Calculated properties

Task: estimate the DFT (r2SCAN) result for Nb at the Σ3 (110) twist grain boundary in bcc Mo (most stable site, one solute atom per 0.84 nm²).
Answer: shortest Nb–Mo interatomic distance involving the solute 2.73 Å, atoms-in-molecules (AIM) charge of the Nb solute atom 0.68 e and V_Voronoi of the Nb solute 15.9 Å^3